DFT results

Calculations on F on O's site in amorphous In-Zn oxide (In:Zn = 1:5) (mean over sites, Fermi level at the conduction band minimum, against ½F2 and ½O2) with HSE06 (relaxed in HSE06) (remark: a learned potential made the glass; not checked against measurements) yield an E_f (q = +1) of -1.26 eV. Calculations on the P-on-Si substitutional center near the interface of SiO2 with the polar basal planes of 4H-SiC (1.4 Å into the 4H-SiC from interface 2, the C face, (000-1), of 4H-SiC against SiO2, at a site bonded to 4 C, Fermi level at the VBM of 4H-SiC, against black P and Si) with hybrid DFT (HSE06) (remark: one site in one model; not checked against measurements) yield an E_f (q = +1) of -0.83 eV and an E_f (q = -1) of 7.03 eV. With HISS, we obtain for Ga on Al's site near the interface of Al2O3 on cation-terminated In0.5Ga0.5As(001) (6.0 Å into the amorphous Al2O3 from interface 2, the lower cation-terminated (001) face of In0.5Ga0.5As against Al2O3, at a site bonded to 5 O, Fermi level at the VBM of In0.5Ga0.5As, against α-Ga and fcc Al) (remark: one site in one model; a hybrid's energy for a metal is a doubtful reference; not checked against measurements) an E_f (q = 0) of 3.08 eV. Calculations on atomic H adsorbed on Al-terminated γ-TiAl(110) precovered with 15.3 Al per nm² (slab cell with a surface area of 1.37 nm²) with r2SCAN+rVV10//rev-vdW-DF2 (remark: the same calculation in rev-vdW-DF2 missed its lab check on clean surfaces; the slab's lower magnetic state isn't used) yield a ΔEf (vs. H2(g)) of -0.47 eV and a shift in adsorption energy vs. the clean surface (positive if weaker) of 0.17 eV. With RPBE//rev-vdW-DF2, we obtain for atomic H on H-precovered (14.9 nm⁻²) Al/Ni-terminated NiAl(110) (slab cell with a surface area of 0.94 nm²) (remark: the same calculation in rev-vdW-DF2 missed its lab check on clean surfaces; the layer rearranges into a higher form than its reference, and a lower one may exist) a ΔEf (vs. H2(g)) of 0.01 eV and a shift in adsorption energy vs. the clean surface (positive if weaker) of 0.18 eV. With HISS, we obtain for interstitial O atom in the vicinity of the a-HfO2/a-InGa3Zn2O8 interface (6.3 Å into the amorphous InGa3Zn2O8 from interface 1, bonded to 1 Ga + 1 O at charge +1, bonded to 1 Ga + 1 In + 2 Zn at charge -2, Fermi level at the VBM of amorphous InGa3Zn2O8, against O2 molecules) (remark: one site in one model; includes a wider rearrangement of the stack; the defect moves or rebonds away from this site; not converged with the cell's size; its depth differs with its charge; not checked against measurements) an E_f (q = -1) of 4.21 eV. Calculations on NH2 adsorbed on Rh(111) precovered with 1.9 (MeCp) per nm² (1.57 nm² cell) with optB88-vdW//rev-vdW-DF2 (remark: the same calculation in rev-vdW-DF2 missed its lab check on clean surfaces) yield a formation energy w.r.t. NH3(g) + H2(g) of -0.33 eV. Calculations on As on Si's site near the interface of SiO2 on Si3N4 (1.1 Å into the amorphous SiO2 from interface 2, at a site bonded to 1 N + 3 O, Fermi level at the VBM of amorphous Si3N4, against grey As and Si) with DFT (r2SCAN) (remark: one site in one model; not checked against measurements) yield an E_f (q = +1) of 5.33 eV, an E_f (q = 0) of 5.44 eV and an E_f (q = -1) of 5.96 eV.